Simulation summary

orthorhombic SrAuZn (Pnma) by SOGGA => formation energy per atom -0.49 eV per atom
Mg2HgZn2Se5 (Cm), neutral O interstitial, 30-atom cell by SOGGA => calculated widest band gap in the vicinity of the Fermi level 0.565 eV, calculated energy gap between occupied and unoccupied states 0.565 eV
monoclinic MgSc2CSn (P2/m), Ca(Mg), on 1 of 6 sublattice sites by HSE06 => substitutional energy 0.23 eV
Zn3Al3Ga2 (R-3m) by HSE06 (remark: doubtful: it relaxed to a cell whose proportions differ from the given one's by over 8%) => average volume per atom 16.2 Å^3/atom
Ni2ZnSnPb3 (Cm) by HISS => calculated VBM–CBM gap 0.00 eV
tetragonal MnGaAl2(100) slab (I4/mmm), 5.6 Å thick by r2SCAN => DOS within ~0.2 eV of E_F 0.507 states/eV per atom, highest spin magnetic moment among all atomic sites 3.826 μ_B
wolframite-type GaTaO4(001) slab (P2/c), 7.4 Å thick by HSE06 => calculated minimum direct band gap 4.651 eV
layered perovskite K2ZnF4, Cl(F) (6-fold site), on 1 of 20 sublattice sites by PBEsol => substitutional energy 2.41 eV
rhombohedral Hf2GaC (R3m) by LDA => DOS within ~0.4 eV of E_F 0.345 states/eV per atom
monoclinic Sr2Bi2O2S3(010) slab (C2/m), 7.9 Å thick by PBEsol => calculated VBM–CBM gap 1.87 eV
trigonal LiRaFeF6 (P312) by r2SCAN => average volume per atom 15.3 Å^3/atom
MgZn3SeTe3 (R3m), I substituting for Se, 1 in 4 by MGGAC => calculated widest band gap in the vicinity of the Fermi level 2.502 eV, calculated energy gap between occupied and unoccupied states 0.000 eV
In4Ga4SSe7 (P1), neutral Ga vacancy (site 4 of 4), 32-atom cell, from the pure elements by r2SCAN+rVV10 (remark: doubtful: it includes the strain energy of another functional's geometry) => formation enthalpy 2.56 eV
cubic W3Al (Pm-3n), In(Al), on 1 of 8 sublattice sites by r2SCAN => DOS within ~0.4 eV of E_F 0.374 states/eV per atom
Z phase (TaCrN), (100) slab, 7.5 Å thick by PBEsol => vacuum work function 4.27 eV
NiAs-type MgSe(10-10) slab, 10.0 Å thick by HSE06 => average nearest-neighbor distance 2.689 Å, height difference between the highest and lowest nuclei in the film 8.847 Å, min. internuclear distance 2.666 Å
K2CuP (Cmcm), neutral Cu vacancy, 32-atom cell, from the pure elements by SevenNet-l3i5 (machine-learned potential) => formation enthalpy 0.95 eV
tetragonal Ag8P (I4/mmm), H(i)[0], supercell size: 27 atoms by LDA => DOS within ~0.4 eV of E_F 0.295 states/eV per atom
tetragonal CaRuRhC2(100) slab (I-4m2), 7.4 Å thick by PBEsol => E_surf 1.65 J m⁻²
tetragonal YZnGa3 (I4mm) by r2SCAN+SOC => formation energy per atom -0.46 eV per atom
HfPt3Se8 (C2/m), sheet, 1 layer by rVV10 => cleavage energy 0.41 J m⁻²
tetragonal HoCo2Si2 (I4/mmm) by PET-OMat-S (machine-learned potential) => average volume per atom 14.5 Å^3/atom
monoclinic Cu2InSeS2 (Cc) by r2SCAN => cell length a 6.779 Å, lattice constant b 11.66 Å, c-axis length 6.743 Å, density 5.115 g/cm3, average nearest-neighbor distance 2.324 Å, conventional unit cell angle β 110.3 degrees
rhombohedral LaPdAg2In4(10-10) slab (R-3m), 6.7 Å thick by AM05 => vacuum work function 3.65 eV